Calculated properties

InGa4Al3Sb4As4 (space group Pm) by PBEsol+D3(BJ) (remark: doubtful: it includes the strain energy of another functional's geometry) => formation energy referenced to the Pm phases of InGa4Al3As8 and InGa4Al3Sb8 28.77 meV atom⁻¹